Computed values

According to HSE, the (100) surface of Zn5S4Se (space group I-4m2) (7.7 Å film) has a calculated direct gap E_g,dir of 3.406 eV.
According to r2SCAN+rVV10, a neutral Y-on-Te antisite (site 1 of 2) in Y8SiBi3Te4 (space group R-3m) (32-atom cell, from the pure elements) has a ΔE_f of 5.6 eV.
At the r²SCAN level, TaRh₂Ga(110) surface (space group P4/mmm, #123) (4.1 Å film) shows an electron work function of 4.5 eV.
At the r²SCAN level, a neutral Ga vacancy (V_Ga) in Ba₂GaSnP (space group P1̄, #2) (30-atom cell, from the pure elements) shows a ΔE_f of 1.4 eV.
According to r²SCAN, a neutral O vacancy (next to 1 Co) in Sr2LaCoMnO7 (space group I4mm) (48-atom cell, from the pure elements) has a ΔE_f of 3.3 eV.
At the MEAM (force field) level, MnFeNi₂ (space group Pmmm, #47) (remark: not the ground state) shows a bulk elastic modulus of 173 GPa.
According to GGA-PBEsol, HfRhAs (space group Pnma, #62) has a DOS near E_F (about ±0.4 eV) of 0.261 states/eV per atom.
According to optB88-vdW, Si replacing P (Si_P) (site 1 of 2) in ordered AlP₀.₅As₀.₂₅Sb₀.₂₅ (space group I4̄, #82) (1 in 8) (remark: doubtful) has a total spin magnetic moment of the cell of 0.331 μ_B and a largest on-site spin moment of 0.111 μ_B.
At the MACE-MPA-0 (machine-learned potential) level, Ca₃Ag₇Zn₂ (space group R3̄m, #166) (remark: without LO-TO splitting) shows a highest optical phonon frequency at Γ of 170 cm-1.
At the DFT-LDA level, ordered HfSSe₀.₅Te₀.₅ (space group Pm, #6) (remark: doubtful: it includes the strain energy of another functional's geometry) shows a formation energy per atom of -1.4 eV per atom.
At the r²SCAN level, a neutral Cu-on-Al antisite defect (Cu_Al) (next to 10 Al and 2 Cu) in CuAl₇ (space group Fm3̄m, #225) (64-atom cell) shows a DOS near E_F (about ±0.4 eV) of 0.358 states/eV per atom.
According to SCAN+rVV10, a two-dimensional (2D) nanosheet of Sc₂Se₃ (space group P3̄m1, #164) (3 layers) has an energy of cleavage of 0.2 J/m^2.
According to r²SCAN, Y₃LuS₄Te₂ (space group C2, #5) has an average bond length from Lu to its 6 closest atoms of 2.799 Å and an average bond length from Y to its 6 closest atoms of 2.838 Å.
At the PET-OMat-S (machine-learned potential) level, CoPt₃ (space group P4/mmm, #123) shows a lowest q = 0 optical phonon frequency ν_opt (minus sign if imaginary) of 77.57 cm-1.
According to v2-sregTM, SrCrNiP₂ (space group I4̄m2, #119) has a DOS near E_F (about ±0.4 eV) of 0.649 states/eV per atom.
At the HSE level, Mg replacing Nb (Mg_Nb) in rock-salt NbC (space group Fm3̄m, #225) (1 in 16) shows a DOS near E_F (about ±0.4 eV) of 0.307 states/eV per atom.